Calculated properties

With HSE06, we obtain for a B-on-N antisite defect in hexagonal boron nitride (at the measured lattice, charge +1, spin 1/2, about C1 symmetry, nucleus: B with 3 N at 1.44 to 1.46 Å, 3.83 Å from the atom with the most spin) (remark: the state is in doubt) a boron-11 quadrupole coupling constant (QCC) of 3.66 MHz, an EFG asymmetry parameter η of 0.14, a spin density integrated over the atom's Voronoi cell of 0.013 electrons, a s contribution to the site's PAW-sphere spin magnetisation of 0.002 electrons and a p-orbital spin population in the atom's PAW sphere of 0.009 electrons.
Calculations on B replacing Si next to B replacing Si in 3C-silicon carbide (space group F-43m, #216) (3C polytype, charge -1, spin 1/2, about Cs symmetry, nucleus: B with 4 C at 1.67 to 1.79 Å, part of the defect, 1.67 Å from the atom with the most spin) with r2SCAN on HSE06 geometries yield a boron-11 quadrupole coupling constant (QCC) of -0.58 MHz and a spin density integrated over the atom's Voronoi cell of -0.011 electrons.